compound; symmetry; case; functional; E_vac − E_F [eV]
AgInBi; Immm; (001) surface, 11.7 Å film; vdW-DF3-opt1; 4.48